Calculated properties

[r²SCAN + SOC] BiCaLaO6Sr (space group Pc), negative charge carriers (e⁻): (S²σ/τ)_max at T = 300 K = 6.6 ×10¹⁰ W/(m K² s), (S²σ/τ)_max at T = 600 K = 19 ×10¹⁰ W/(m K² s), (S²σ/τ)_max at T = 900 K = 25 ×10¹⁰ W/(m K² s)